Compound & Space group & Case & Functional & Remark & Result \\
\hline
ScZr$_{4}$Cu & P4/mmm & (101) surface plane, 12.3 Å thick film & HSE06 hybrid DFT & - & theoretical band gap 0.00 eV \\
La$_{3}$TiSb$_{5}$ & P6$_{3}$/mcm & As-on-Sb substitution (As$_{\mathrm{Sb}}$) (8-fold site), 1 in every 20 substituted & optPBE-vdW & doubtful: it includes the strain energy of another functional's geometry & ΔE$_{sub}$ -0.18 eV \\